{"compound": "Cd2 S1 Se2 Zn1", "space_group": "Cmc21", "method": "r²SCAN", "maximum directional lattice thermal conductivity at 300 K from the Boltzmann transport equation with r2SCAN [W/m·K]": 5.68}
{"compound": "Cu1 P1 Zr4", "space_group": "P4/mcc", "method": "Meep, on r2SCAN", "extinction ratio of the wire grid at 193 nm [dB]": 20.7, "TM transmittance of the wire-grid polarizer at 193 nm [%]": 30}
{"compound": "S1 Sc6 Se5", "space_group": "C2/m", "method": "r²SCAN", "visible light transmission (VLT) at 10 nm film thickness [%]": 61, "quasi-static Q_LSPR (−ε1/ε2) at 633 nm": 0.65, "optical reflectivity at a wavelength of 633 nm [%]": 55, "reflectance difference between polarizations at 633 nm [points]": 5, "mean interband contribution to Im ε between 800 and 2500 nm": 39.9, "average C_abs/V of a small sphere in water (λ = 700–1350 nm) [μm² per μm³]": 6.7}
{"compound": "Sc6NpO12", "space_group": "R-3", "method": "r²SCAN", "cell volume per atom [Å³ per atom]": 11.8}
{"compound": "Cd1 Ge2 I6", "space_group": "P-31m", "method": "r2SCAN+rVV10", "modulus of rigidity [GPa]": 10, "elastic modulus [GPa]": 24}
{"compound": "C2 Ca1 Ru2", "space_group": "Fddd", "method": "r²SCAN", "volumetric mass density [g/cm³]": 6.58, "ΔE vs. competing phases [meV per atom]": 4, "cohesive energy (E_coh) [eV/atom]": 6.11, "D(EF) [per eV per atom]": 0.16}
{"compound": "Hf2 Mg1 N3", "space_group": "Immm", "method": "r²SCAN", "√⟨v_F²⟩ [10⁵ m/s]": 8.36, "ωp (E ∥ a) [eV]": 5.92, "Drude plasma frequency for E ∥ b [eV]": 4.58, "plasma frequency for light polarized along c [eV]": 5.41}
{"compound": "Ca2 O8 Sn3", "space_group": "P63mc", "method": "r²SCAN", "K0 [GPa]": 115}
{"compound": "B6 Nb2 V1", "space_group": "P6/mmm", "method": "r²SCAN", "300 K resistivity of 8-nm-wide square nanowires from r2SCAN, corrected for spin-orbit interaction where applicable [uOhm cm]": 18.6, "Drude relaxation time at 300 K (r2SCAN, with any spin-orbit correction) [fs]": 9.4, "r2SCAN Ziman electron-phonon resistivity at 77 K, SOC-corrected where applicable [uOhm cm]": 0.84, "Drude plasma frequency from r2SCAN, SOC-corrected where applicable [eV]": 6.69, "relative increase in electron-phonon resistivity with temperature at 300 K in r²SCAN (spin-orbit correction included, if any) [% per K]": 0.454, "resistivity along the most resistive direction divided by that along the least resistive (r²SCAN, any spin-orbit correction included)": 1.36}
{"compound": "Bi1 Ga1 Sn2", "space_group": "I-42d", "method": "r2SCAN+rVV10", "formation enthalpy [eV/atom]": 0.05}
{"compound": "Ag2 Cu1 Ge1 O4", "space_group": "C2/m", "system": "temperature: 300", "method": "Boltzmann equation in r2SCAN+U", "remark": "without scattering by spins", "κl,avg at T = 300 K from r²SCAN+U [W/m·K]": 14.71, "minimum over directions of the lattice thermal conductivity κl at 300 K from Boltzmann transport using r2SCAN with a Hubbard U correction [W/m·K]": 7.13, "ratio of κph along the most conductive direction to that along the least conductive (300 K, Boltzmann equation, r²SCAN+U)": 2.81}
{"compound": "Al4 Dy3", "space_group": "P-4m2", "method": "r²SCAN", "modulus of rigidity [GPa]": 35, "elastic modulus [GPa]": 90}
{"compound": "Ca2 Dy1 O6 Ta1", "space_group": "P21/c", "method": "r2SCANh", "electronic part of the relative permittivity (εel)": 3.91, "lowest optical phonon frequency at Γ [1/cm]": 73, "highest phonon frequency at Γ with the non-analytical term correction [1/cm]": 804}
{"compound": "Cd3SeS2", "space_group": "Fdd2", "method": "HSE06", "computed smallest direct gap [eV]": 1.89}
{"compound": "(010)-oriented Fe1 Ge2 Mn3 surface", "space_group": "Amm2", "method": "r2SCAN+rVV10", "work function [eV]": 4.38}
{"compound": "Li2Mn3(BO3)3", "space_group": "P1", "method": "Meep, on r2SCAN+U with the gap of HSE06", "extinction ratio of the wire-grid polarizer at 193 nm [dB]": 5.6, "wire-grid pass-axis transmission (193 nm) [%]": 68}